Simulation summary

BrMg$_{2}$P [I$\bar{4}$2d] by DD-r²SCANH with spin-orbit coupling -> theoretical band gap 3.58 eV
H$_{5}$LiPdSr$_{2}$ [Pmmm] by DFT-r2SCAN -> magnetic moment 0.00 μB/atom
AgAlSe$_{2}$ [P$\bar{4}$m2] by r²SCAN, with polar phonons by Feynman's polaron -> mass of the electrons' large polaron 0.173 mₑ, mass of the holes' large polaron 1.139 mₑ
LiMoO$_{3}$ [P2$_{1}$/c] by DFT-r2SCAN -> theoretical least direct gap 1.29 eV
cubic perovskite O$_{3}$PaRb, ISPIN = 1 by r²SCAN+rVV10 -> formation energy -3.40 eV/atom
K5NaC6O18 [P1] by DFT-PBEsol -> magnetic moment 0.00 μB/atom
BaSe$_{3}$Zr [Pnma], temperature: 300 by Boltzmann equation in PET-MAD, on a structure that the potential relaxed and DFT didn't -> mean lattice thermal conductivity at 300 K by the Boltzmann equation in a learned potential 1.56 W/(m K), lattice thermal conductivity in its best direction at 300 K by the Boltzmann equation in a learned potential 1.79 W/(m K), lattice thermal conductivity in its worst direction at 300 K by the Boltzmann equation in a learned potential 1.32 W/(m K), ratio of the best direction's lattice thermal conductivity to the worst's at 300 K by the Boltzmann equation in a learned potential 1.36, mean lattice thermal conductivity with one isotope of each element at 300 K by the Boltzmann equation in a learned potential 1.57 W/(m K), mean width of the phonons, as a share of their frequency, at 300 K by the Boltzmann equation in a learned potential 3.7 %
LaZnGaO4 [I-4] by DFT-r2SCAN -> magnetic moment 0.00 μB/atom
AgYS2 [Fd-3m] by DFT-r2SCAN -> electron effective mass 0.87 m_e
LiTm2PS2 [P-3m1] by DFT-HSE06 (remark: 4f levels left out) -> theoretical least direct gap 2.34 eV
Sc$_{4}$Se$_{5}$ [I4/m] by r²SCAN, for the best-conducting or the mean polarisation -> energy of the lowest plasmon for the best-conducting or the mean polarisation 1.49 eV
Bi$_{2}$Tl [Cmmm] by DFT-PBEsol -> logarithmic mean energy of the phonons that couple 5.3 meV, London penetration depth without defects 36 nm, coherence length without defects 165 nm, spread of the superconducting gap over the Fermi surface 43 %, product of λ and the phonons' mean square energy 43 meV²